Li2BeGeS4 (space group Pmn21, No. 31) by HSEsol -> magnetic moment 0.0 μB/atom
Ga3Mo6N4 (space group P-6m2, No. 187) by r2SCAN -> magnetic moment 0.0 μB/atom